| formula | symmetry | case | theory | highest spin moment of any atom [Bohr magnetons] |
|---|---|---|---|---|
| hexagonal Gd2O2S(11-20) surface | P-3m1 | 7.6 Å film | GAM | 6.745 |